When vanadium replacing Mg in normal spinel MgAl2O4 (dopant-favourable growth limit, (Δμ_V, Δμ_Mg) = (-0.04, -1.62) eV with respect to the elements) is calculated with r2SCAN with HSE06 band edges (remark: an unsure finite-size correction; not checked against measurements), the defect formation energy at the valence band maximum (q = +3) is -7.86 eV.
We ran r2SCAN with HSE06 band edges on a Co_Nb center in ferroelectric LiNbO3 (R3c, rhombohedral) (dopant-favourable growth limit, (Δμ_Co, Δμ_Nb) = (-1.87, -7.72) eV with respect to the elements) (remark: not checked against measurements) and found that its defect formation energy at the valence band maximum (q = -3) is 10.38 eV and its ΔH_f (E_F = E_VBM + E_g/2) is 2.31 eV.
When Fe on Si's site in HfSiO4 (I41/amd) (in the growth that favours it most, with chemical potentials relative to the elements of -2.59 eV for Fe and -7.1 eV for Si) is calculated with r2SCAN with HSE06 band edges (remark: not checked against measurements), the defect formation energy at the valence band maximum (q = +2) is -0.41 eV, the defect formation energy at the valence band maximum (q = +1) is 0.21 eV, the defect formation energy at the valence band maximum (q = 0) is 1.83 eV, the defect formation energy at the valence band maximum (q = -1) is 4.24 eV, the defect formation energy at the valence band maximum (q = -2) is 9.58 eV and the ΔH_f (E_F = E_VBM + E_g/2) is 0.62 eV.
When interstitial Na in rhombohedral Bi2Se3 (R-3m) (in the growth that favours it most, with chemical potentials relative to the elements of -1.97 eV for Na) is calculated with r2SCAN+rVV10 with HSE06 band edges + a hydrogenic model with r2SCAN's band mass (remark: a lower state may be missing; not checked against measurements), the defect formation energy at the valence band maximum (q = 0) is 0.65 eV.
When interstitial Na in MgZn7Se8 (F-43m) (an ordered alloy, in the growth that favours it most, with chemical potentials relative to the elements of -1.14 eV for Na) is calculated with r2SCAN with HSE06 band edges (remark: a lower state may be missing; not checked against measurements), the defect formation energy at the valence band maximum (q = +1) is -0.48 eV and the ΔH_f (E_F = E_VBM + E_g/2) is 0.77 eV.
We ran r2SCAN with HSE06 band edges on a Ni_Li center in ferroelectric LiTaO3 (dopant-favourable growth limit, (Δμ_Ni, Δμ_Li) = (0, -2.57) eV with respect to the elements) (remark: not checked against measurements) and found that its defect formation energy at the valence band maximum (q = +3) is -6.61 eV, its defect formation energy at the valence band maximum (q = +2) is -4.97 eV, its defect formation energy at the valence band maximum (q = +1) is -3.31 eV, its defect formation energy at the valence band maximum (q = 0) is 1.39 eV, its defect formation energy at the valence band maximum (q = -1) is 6.07 eV and its ΔH_f (E_F = E_VBM + E_g/2) is -0.60 eV.
We ran r2SCAN with HSE06 band edges on a Rh_B center in c-BP (dopant-favourable growth limit, (Δμ_Rh, Δμ_B) = (-0.95, -0.33) eV with respect to the elements) (remark: not converged with the cell's size; not checked against measurements) and found that its defect formation energy at the valence band maximum (q = 0) is 3.58 eV.
We ran r2SCAN with HSE06 band edges on Sn on Ta's site in Aurivillius-phase SrBi2Ta2O9 (Cmc21) (in the growth that favours it most, with chemical potentials relative to the elements of -3.58 eV for Sn and -8.93 eV for Ta) (remark: not checked against measurements) and found that its defect formation energy at the valence band maximum (q = +1) is 0.84 eV, its defect formation energy at the valence band maximum (q = -1) is 2.20 eV and its ΔH_f (E_F = E_VBM + E_g/2) is 0.32 eV.
We ran r2SCAN+rVV10 with HSE06 band edges on Nb on Al's site in Al2SbAs (P-4m2) (an ordered alloy, in the growth that favours it most, with chemical potentials relative to the elements of -0.81 eV for Nb and -0.37 eV for Al) (remark: not checked against measurements) and found that its defect formation energy at the valence band maximum (q = +2) is 2.07 eV, its defect formation energy at the valence band maximum (q = +1) is 2.07 eV, its defect formation energy at the valence band maximum (q = 0) is 2.50 eV, its defect formation energy at the valence band maximum (q = -1) is 4.12 eV and its ΔH_f (E_F = E_VBM + E_g/2) is 2.50 eV.
When an Ar_i center in gallium aluminum nitride GaAl7N8 (Cm, monoclinic) (ordered alloy, under the most favorable growth conditions for the defect, Δμ_Ar = 0 eV relative to the elemental phase) is calculated with r2SCAN with HSE06 band edges (remark: a lower state may be missing; not checked against measurements), the defect formation energy at the valence band maximum (q = +1) is 8.39 eV, the defect formation energy at the valence band maximum (q = 0) is 9.82 eV and the ΔH_f (E_F = E_VBM + E_g/2) is 9.82 eV.
We ran DFT-HSE06 on an As_O center in rhombohedral BaTiO3 (μ_i = μ_i(pure element) for every species) (remark: an unsure finite-size correction; not checked against measurements) and found that its defect formation energy at the valence band maximum (q = +7) is -6.11 eV.
We ran r2SCAN with HSE06 band edges on a Pt_Ta center in B-Ta2O5 (dopant-favourable growth limit, (Δμ_Pt, Δμ_Ta) = (0, -8.07) eV with respect to the elements) (remark: an unsure finite-size correction; not checked against measurements) and found that its defect formation energy at the valence band maximum (q = -5) is 19.82 eV.
When Mn on Si's site in ZrSiO4 (I41/amd) (with the pure elements as reservoirs) is calculated with DFT-HSE06 (remark: a hybrid suits this metal reservoir poorly; not checked against measurements), the defect formation energy at the valence band maximum (q = -2) is 11.92 eV.
We ran r2SCAN with HSE06 band edges on an Ar_i center in zinc-blende ZnS (best-case growth conditions for incorporation, μ_Ar = 0 eV with the elemental standard state as zero) (remark: a lower state may be missing; not checked against measurements) and found that its defect formation energy at the valence band maximum (q = +2) is 2.58 eV, its defect formation energy at the valence band maximum (q = +1) is 3.98 eV, its defect formation energy at the valence band maximum (q = 0) is 4.86 eV and its ΔH_f (E_F = E_VBM + E_g/2) is 4.86 eV.
When a Cl_i center in Al8SbAs7 (F-43m, cubic) (ordered alloy, under the most favorable growth conditions for the defect, Δμ_Cl = -2.19 eV relative to the elemental phase) is calculated with r2SCAN with HSE06 band edges (remark: a lower state may be missing; not checked against measurements), the defect formation energy at the valence band maximum (q = +1) is 2.63 eV, the defect formation energy at the valence band maximum (q = 0) is 3.80 eV, the defect formation energy at the valence band maximum (q = -1) is 4.03 eV and the ΔH_f (E_F = E_VBM + E_g/2) is 3.21 eV.
We ran r2SCAN+rVV10 with HSE06 band edges on a Si_Sb center in gallium aluminum antimonide GaAlSb2 (P-4m2, tetragonal) (atomically ordered alloy, growth limit most favourable to defect formation, silicon and antimony chemical potentials of 0 and -0.41 eV, respectively, measured from the elements) (remark: not checked against measurements) and found that its defect formation energy at the valence band maximum (q = -1) is 0.93 eV and its ΔH_f (E_F = E_VBM + E_g/2) is 0.38 eV.
When an Ar_i center in tausonite (SrTiO3) (best-case growth conditions for incorporation, μ_Ar = 0 eV with the elemental standard state as zero) is calculated with r2SCAN with HSE06 band edges (remark: a lower state may be missing; not checked against measurements), the defect formation energy at the valence band maximum (q = +2) is 3.40 eV, the defect formation energy at the valence band maximum (q = +1) is 5.67 eV and the ΔH_f (E_F = E_VBM + E_g/2) is 6.74 eV.
When Sr on In's site in In3AlAs4 (P-43m) (an ordered alloy, in the growth that favours it most, with chemical potentials relative to the elements of -2.61 eV for Sr and -0.61 eV for In) is calculated with r2SCAN+rVV10 with HSE06 band edges (remark: the defect may not keep this charge in a larger cell; not checked against measurements), the defect formation energy at the valence band maximum (q = +2) is 2.86 eV.
We ran r2SCAN with HSE06 band edges on Ba on Zn's site in MgZn3Se4 (P-43m) (an ordered alloy, in the growth that favours it most, with chemical potentials relative to the elements of -4.69 eV for Ba and -1.62 eV for Zn) (remark: not converged with the cell's size; not checked against measurements) and found that its defect formation energy at the valence band maximum (q = +1) is 1.72 eV, its defect formation energy at the valence band maximum (q = 0) is 1.97 eV and its ΔH_f (E_F = E_VBM + E_g/2) is 1.97 eV.
We ran r2SCAN with HSE06 band edges on a Pt_In center in indium aluminum phosphide InAlP2 (P-4m2, tetragonal) (dopant-favourable growth limit, (Δμ_Pt, Δμ_In) = (-1.34, -0.24) eV with respect to the elements) (remark: an unsure finite-size correction; not checked against measurements) and found that its defect formation energy at the valence band maximum (q = -3) is 7.95 eV.
When a Zn_i center in rhombohedral LaAlO3 (best-case growth conditions for incorporation, μ_Zn = 0 eV with the elemental standard state as zero) is calculated with r2SCAN with HSE06 band edges (remark: a lower state may be missing; the defect may not keep this charge in a larger cell; not checked against measurements), the defect formation energy at the valence band maximum (q = -2) is 20.00 eV.
We ran r2SCAN with HSE06 band edges on an O_As center in luzonite-type Ga3AlAs4 (atomically ordered alloy, growth limit most favourable to defect formation, oxygen and arsenic chemical potentials of -5.28 and -0.9 eV, respectively, measured from the elements) (remark: an unsure finite-size correction; not checked against measurements) and found that its defect formation energy at the valence band maximum (q = -3) is 8.85 eV.
When an Au_i center in Ge4Se3S (P-1, triclinic) (ordered alloy, under the most favorable growth conditions for the defect, Δμ_Au = 0 eV relative to the elemental phase) is calculated with r2SCAN+rVV10 with HSE06 band edges (remark: a lower state may be missing; the defect may not keep this charge in a larger cell; not checked against measurements), the defect formation energy at the valence band maximum (q = +2) is 0.77 eV.
We ran r2SCAN with HSE06 band edges on interstitial Ru in Zn4SeS3 (P-43m) (an ordered alloy, in the growth that favours it most, with chemical potentials relative to the elements of 0 eV for Ru) (remark: a lower state may be missing; the defect may not keep this charge in a larger cell; not checked against measurements) and found that its defect formation energy at the valence band maximum (q = -2) is 9.84 eV.
We ran r2SCAN with HSE06 band edges on an Ir_Ta center in tantalum nitride Ta3N5 (Cmcm, orthorhombic) (8f Wyckoff site, 6 N neighbours at a mean 2.09 Å, Δμ_Ir = -0.44 eV, Δμ_Ta = -1.68 eV) (remark: an unsure finite-size correction; not checked against measurements) and found that its defect formation energy at the valence band maximum (q = +6) is 2.02 eV.
When Ba on Y's site in YAG (Y3Al5O12) (Ia-3d) (in the growth that favours it most, with chemical potentials relative to the elements of -5.18 eV for Ba and -8.05 eV for Y) is calculated with r2SCAN with HSE06 band edges + a polaron self-interaction correction (remark: not checked against measurements), the defect formation energy at the valence band maximum (q = 0) is 3.41 eV.
We ran r2SCAN with HSE06 band edges on interstitial Li in Ga7AlAs8 (F-43m) (an ordered alloy, in the growth that favours it most, with chemical potentials relative to the elements of -0.87 eV for Li) (remark: a lower state may be missing; not checked against measurements) and found that its defect formation energy at the valence band maximum (q = +1) is -0.29 eV and its ΔH_f (E_F = E_VBM + E_g/2) is 0.45 eV.
When an Ag_i center in zinc-blende CdTe (best-case growth conditions for incorporation, μ_Ag = 0 eV with the elemental standard state as zero) is calculated with r2SCAN+rVV10 with HSE06 band edges (remark: a lower state may be missing; not checked against measurements), the defect formation energy at the valence band maximum (q = +1) is -0.10 eV and the ΔH_f (E_F = E_VBM + E_g/2) is 0.69 eV.
When a K_Zr center in hafnium zirconium oxide HfZrO4 (P21, monoclinic) (ordered alloy, chemical potentials referenced to the elemental phases) is calculated with DFT-HSE06 (remark: a hybrid suits this metal reservoir poorly; not checked against measurements), the defect formation energy at the valence band maximum (q = -3) is 17.09 eV.
We ran r2SCAN with HSE06 band edges on a S_N center in Si2CN4 (Aea2, orthorhombic) (site 8b (1 × C at mean 1.21 Å), chemical potentials Δμ(S) = 0 eV and Δμ(N) = 0 eV referenced to the elements) (remark: the host itself is unstable; the chemical potentials are unsure; not converged with the cell's size; not checked against measurements) and found that its defect formation energy at the valence band maximum (q = -2) is 10.70 eV.
When interstitial Co in hexagonal La2O3 (P-3m1) (with the pure elements as reservoirs) is calculated with DFT-HSE06 (remark: a lower state may be missing; a hybrid suits this metal reservoir poorly; not checked against measurements), the defect formation energy at the valence band maximum (q = 0) is 3.44 eV, the defect formation energy at the valence band maximum (q = -1) is 7.80 eV and the defect formation energy at the valence band maximum (q = -3) is 17.73 eV.
We ran r2SCAN+rVV10 with HSE06 band edges on Si on Te's site in Mg3CdTe4 (P-43m) (an ordered alloy, in the growth that favours it most, with chemical potentials relative to the elements of 0 eV for Si and -1.03 eV for Te) (remark: not checked against measurements) and found that its defect formation energy at the valence band maximum (q = +3) is 1.69 eV, its defect formation energy at the valence band maximum (q = +2) is 1.75 eV, its defect formation energy at the valence band maximum (q = +1) is 2.66 eV, its defect formation energy at the valence band maximum (q = 0) is 3.27 eV, its defect formation energy at the valence band maximum (q = -1) is 4.67 eV and its defect formation energy at the valence band maximum (q = -2) is 6.90 eV.